DFT results

α-GaN, gallium vacancy, total magnetic moment 2 μB for q = -1 and 1 μB for q = -2 / r²SCAN + one-dimensional multiphonon theory with HSE06 coupling (remark: such values missed their lab check badly, and real capture can be far faster) / direct multiphonon capture cross-section at 300 K (electron capture at charge -1): 7.7e-23 cm²
GaInO₄Zn (space group P2/m, No. 10), nitrogen replacing oxygen, cation-ordered structure, O site coordinated by 2 Ga + 2 Zn, average distance 1.99 Å, total magnetic moment 2 μB for q = +1 and 1 μB for q = 0, metastable configuration for q = 0 / DD-r²SCAN + one-dimensional multiphonon theory with HSE06 coupling (remark: one charge is never the lowest (negative U); such values missed their lab check badly, and real capture can be far faster) / direct multiphonon capture cross-section at 300 K (hole capture at charge 0): 3e-16 cm²